DFT (PBEsol) predicts that a neutral vacancy on the N sublattice (site 5 of 5) in monoclinic Ga6N5Sb in Pm (24 atoms per supercell) has a mean density of states in a window of roughly ±0.4 eV centred on EF of 0.093 states/eV per atom.
DFT (PBEsol) gives a Se dopant on a B site in trigonal Hf4In2BN in P-3m1 (1 in every 4 substituted) a mean density of states in a window of roughly ±0.4 eV centred on EF of 0.376 states/eV per atom.